InGaZnO4 (space group P2/m), Sn on In's site next to a vacancy of Ga, with its cations ordered, in its lowest form at each charge by DD-r2SCAN (remark: the supercell may bias an open shell's anisotropy; not checked against measurements) => lowest of the three principal elastic dipole components, charge -1, Fermi level pinned to the VBM (positive = lattice dilation) 0.7 eV, middle of the three eigenvalues of the elastic dipole P, charge state q = -1, Fermi level pinned at the VBM, P > 0 for expansion 4.2 eV, highest principal component of the elastic dipole tensor, P_max (charge state -1, Fermi level at the valence band maximum, positive for expansion of the host) 6.5 eV